First-principles data

- CH$_{3}$N(CH)NH$_{2}$* → CH$_{3}$NCH* + NH$_{2}$* on Ru(0001): harmonic transition-state theory on optB88-vdW//rev-vdW-DF2 (remark: the same calculation in rev-vdW-DF2 missed its lab check on barriers) log10 of the forward rate constant in s⁻¹ (200 °C) 12.0, log10 of the forward rate constant in s⁻¹ (300 °C) 12.2, log10 of the forward rate constant in s⁻¹ (400 °C) 12.4, log10 of the backward rate constant in s⁻¹ (300 °C, per site at unit coverages) -3.7
- an isolated pair of neutral O and Te atoms, lowest electronic state found, head-on collision, by centre-of-mass energy: scalar-relativistic MP2 (remark: not checked against measurements) distance of closest approach (at 1 eV) 1.440 Å, distance of closest approach (at 3 eV) 1.397 Å, distance of closest approach (at 10 eV) 1.295 Å, distance of closest approach (at 30 eV) 1.145 Å, distance of closest approach (at 100 eV) 0.925 Å, distance of closest approach (at 300 eV) 0.689 Å
- gaseous Zr(NMe2)(OH), name: (dimethylamido)(hydroxo)zirconium: binary-encounter-Bethe (BEB) theory on Hartree-Fock orbitals with an ωB97M-V threshold (remark: not checked against measurements; Hartree-Fock's electronic state may differ from DFT's; a ground state's spin is unsure; spin-contaminated) total electron-impact ionization cross section at 50 eV 14.1 Å², total electron-impact ionization cross section at 70 eV 14.8 Å², total electron-impact ionization cross section at 100 eV 14.3 Å², total electron-impact ionization cross section at 200 eV 11.3 Å², total electron-impact ionization cross section at 500 eV 6.68 Å², total electron-impact ionization cross section at 1000 eV 4.06 Å²
- gas-phase dissociative ionization e⁻ + HfCp2Br → HfCp2⁺ + Br + 2 e⁻: ωB97M-V//ωB97X-D3(BJ) (remark: not checked against measurements) thermochemical threshold energy at 0 K 10.03 eV
- hafnium tetrafluoride (C2/c, No. 15): rev-vdW-DF2 (remark: has imaginary modes) shortest F-F distance 2.381 Å, shortest F-Hf distance 2.059 Å
- Σ13 (320)[001] symmetric tilt grain boundary in fluorite CoSi2: r²SCAN + Landauer transport (remark: this method missed its lab check on pure metals' clean boundaries; a lower structure may exist; may depend on the cell's size) specific resistance of one spin channel alone (spin up) 4.22 fΩ m², specific resistance of one spin channel alone (spin down) 3.76 fΩ m²
- a free-standing (110) film of 6 cation layers cut from tetragonal (P42/nmc) Hf0.5Zr0.5O2, indexed on a 3.6 × 3.6 × 5.2 Å cell, Hf and Zr in alternate planes, 1×2 cell, bare, held to its symmetry: r²SCAN+rVV10 (remark: not checked against measurements; keeps its phase only while its symmetry is held; the k-mesh can miss a band edge) ionisation energy (mean of both faces) 8.08 eV, electron affinity (mean of both faces) 3.96 eV, calculated band gap (counting any surface states) 4.12 eV
- conversion of adsorbed MoO$_{2}$(NH) to adsorbed MoO(OH)N on Mo/N-terminated β-Mo$_{2}$N(001): RPBE//rev-vdW-DF2 (remark: this method puts whole depositions too far uphill) reaction energy (each species adsorbed separately) 0.31 eV
- pseudomorphic Ru overlayer on Ir(110): r²SCAN+rVV10 (remark: this method missed its lab check on wetting) energy per atom to add monolayer 1 from the unstrained bulk metal (negative if it wets) -0.05 eV, energy per atom to add monolayer 2 from the unstrained bulk metal 0.13 eV, energy per atom to add monolayer 3 from the unstrained bulk metal 0.04 eV, change in surface energy from the first monolayer, against the bulk metal -0.07 J/m², binding energy per atom of the first monolayer against free atoms (positive if bound) 6.72 eV, energy per atom to bury the first monolayer under the substrate's top layer -0.01 eV
- amorphous HfO2, reaction Hf-O + HBr → Hf-Br + H-O of one molecule with one Hf-O bond, at one 1.92 Å bond picked for a low transition state, with the attacked Hf bonded to 7 O, and the leaving O to 2 Hf at an angle of 113° to the bond, in the product: r²SCAN+rVV10 (remark: a learned potential made the glass; other bonds change too; the molecule falls apart with no barrier; the attacked bond doesn't fully break) Bader charge of the attacked Hf 2.61 e, Bader charge of the leaving O -1.31 e, Bader charge of the molecule's Br -0.60 e, Bader charge of the transferred H 0.62 e
- ZrVP (Pnma, No. 62), r2SCAN structure, axes b < a < c: r²SCAN + spin-orbit coupling + Boltzmann transport with a constant mean free path (remark: the same calculation in r2SCAN missed its lab check; the mean Hall coefficient's sign depends on the scattering that is assumed) ordinary weak-field Hall coefficient at 295 K (negative if electron-like) (field along a) 3.25 ×10⁻¹⁰ m³/C, ordinary weak-field Hall coefficient at 295 K (negative if electron-like) (field along b) 2.12 ×10⁻¹⁰ m³/C, ordinary weak-field Hall coefficient at 295 K (negative if electron-like) (field along c) -5.25 ×10⁻¹⁰ m³/C, ordinary weak-field Hall coefficient at 295 K (negative if electron-like) (averaged over directions) 0.040 ×10⁻¹⁰ m³/C
- *CH$_{3}$CH(CH$_{3}$)NCHCHNH → *CH$_{3}$CH(CH$_{3}$)NCHCHN + *H on the Ni/Si-terminated NiSi(111) facet: harmonic transition-state theory on RPBE//rev-vdW-DF2 log10 of the backward rate constant in s⁻¹ (300 °C, per site at unit coverages) 3.5, log10 of the reaction probability per collision from the gas (300 °C) 0.0
- sapphire (alumina), aluminum-site carbon (C$_{\mathrm{Al}}$), charge +3, spin 1, about C1 symmetry, nucleus: Al with 6 O at 1.83 to 1.99 Å, 1.85 Å from the atom with the most spin: DD-PBE0 on HSE06 geometries net spin on the atom (in its Voronoi cell) -0.009 electrons
- wurtzite GaN with Sc on 37.5% of the cation sites, stress-free, one quasi-random Ga30Sc18N48 cell, uniform polarization reversal through the layered hexagonal structure: HSE06 on r²SCAN+rVV10 geometries calculated band gap (at the transition state) 2.83 eV
- the gas-phase reaction Rh(hfac)(chd) + H2 → RhH(chd) + Hhfac, chd: 1,3-cyclohexadiene, hfac: hexafluoroacetylacetonato: ωB97M(2)//PBE0-D3(BJ) (remark: not checked against measurements; the saddle lies below the separated products; oxidative addition wasn't searched) activation enthalpy at 298 K (one step, from separated reactants) 111.7 kJ/mol
- bare Cu(111), Cl atom (bonded to 3 Cu of the surface; one of 2 alike) of the adsorbed product of the step MoO2Cl* → MoO2* + Cl* (earlier: MoO2Cl2 dissociates at its bond to Cl), coverage 1.14 per nm²: PBEsol ΔSCF on r²SCAN+rVV10 geometries (remark: not checked against measurements; the product may have lower forms) core-level Cl 2p3/2 binding-energy shift (relative to Cl bonded to Mo in gaseous MoO2Cl2, after adding the adsorbate-free surface's work function) -3.34 eV